| Formula | Space group | Functional | Result |
|---|---|---|---|
| Ni<sub>7</sub>Ta<sub>3</sub> | P-1 | DFT (r2SCAN) | states at the Fermi level per eV per atom of its element (Ta 5d) 0.75; states at the Fermi level per eV per atom of its element (Ni 3d) 0.45 |
| Ca<sub>4</sub>Mg<sub>3</sub>Zn<sub>2</sub> | C2/m | DFT (r2SCAN) | states at the Fermi level per eV per atom of its element (Ca 3d) 0.78; states at the Fermi level per eV per atom of its element (Zn 3d) 0.006 |
| As<sub>5</sub>Ca<sub>8</sub>Se | I-4 | r²SCAN+rVV10 | states at the Fermi level per eV per atom of its element (Ca 3d) 0.18; states at the Fermi level per eV per atom of its element (As 4s) 0.003; states at the Fermi level per eV per atom of its element (As 4p) 0.95; states at the Fermi level per eV per atom of its element (Se 4p) 0.10 |
| Co<sub>5</sub>Zn<sub>4</sub> | I4/mmm | DFT (r2SCAN) | states at the Fermi level per eV per atom of its element (Co 3d) 0.76; states at the Fermi level per eV per atom of its element (Zn 3d) 0.014 |
| NiS<sub>6</sub>Zr<sub>3</sub> | R-3 | DFT (r2SCAN) | states at the Fermi level per eV per atom of its element (Ni 3d) 1.01; states at the Fermi level per eV per atom of its element (Zr 4d) 0.54; states at the Fermi level per eV per atom of its element (S 3p) 0.090 |
| WMo3Te2Se2S4 | P3m1 | r²SCAN+rVV10 | states at the Fermi level per eV per atom of its element (W 5d) 0.031; states at the Fermi level per eV per atom of its element (Mo 4d) 0.089; states at the Fermi level per eV per atom of its element (Te 5s) 0.00; states at the Fermi level per eV per atom of its element (Te 5p) 0.19; states at the Fermi level per eV per atom of its element (Se 4p) 0.00; states at the Fermi level per eV per atom of its element (S 3p) 0.007 |
| Y2Rh5B2Sb | P4/mbm | DFT (r2SCAN) | states at the Fermi level per eV per atom of its element (Y 4d) 0.17; states at the Fermi level per eV per atom of its element (Rh 4d) 0.33; states at the Fermi level per eV per atom of its element (B 2p) 0.11; states at the Fermi level per eV per atom of its element (Sb 5s) 0.072; states at the Fermi level per eV per atom of its element (Sb 5p) 0.20 |
| CInTaTi | P-6m2 | DFT (r2SCAN) | states at the Fermi level per eV per atom of its element (Ti 3d) 0.71; states at the Fermi level per eV per atom of its element (Ta 5d) 0.48; states at the Fermi level per eV per atom of its element (In 5s) 0.010; states at the Fermi level per eV per atom of its element (In 5p) 0.11; states at the Fermi level per eV per atom of its element (C 2p) 0.030 |
| RuPdZnAl | F-43m | DFT (r2SCAN) | states at the Fermi level per eV per atom of its element (Ru 4d) 0.77; states at the Fermi level per eV per atom of its element (Pd 4d) 0.16; states at the Fermi level per eV per atom of its element (Zn 3d) 0.016; states at the Fermi level per eV per atom of its element (Al 3p) 0.14 |
| La2Rh3Ge5 | Ibam | DFT (r2SCAN) | states at the Fermi level per eV per atom of its element (La 5d) 0.49; states at the Fermi level per eV per atom of its element (La 4f) 0.078; states at the Fermi level per eV per atom of its element (Rh 4d) 0.52; states at the Fermi level per eV per atom of its element (Ge 4s) 0.036; states at the Fermi level per eV per atom of its element (Ge 4p) 0.30 |
| Eu<sub>5</sub>Pt<sub>4</sub> | Pnma | DFT (r2SCAN) | states at the Fermi level per eV per atom of its element (Eu 5d) 0.19; states at the Fermi level per eV per atom of its element (Eu 4f) 1.40; states at the Fermi level per eV per atom of its element (Pt 5d) 0.12 |
| Ba2MgPt2 | Immm | DFT (r2SCAN) | states at the Fermi level per eV per atom of its element (Ba 5d) 0.76; states at the Fermi level per eV per atom of its element (Pt 5d) 0.17 |